DFT results

crystal & symmetry & theory & formation energy from the elements [eV per atom] \\
\hline
InCo2La8 & C2/m & r2SCAN meta-GGA & -0.12 \\
UPd2K2Se4 & C2/m & r2SCAN+rVV10 & -1.13 \\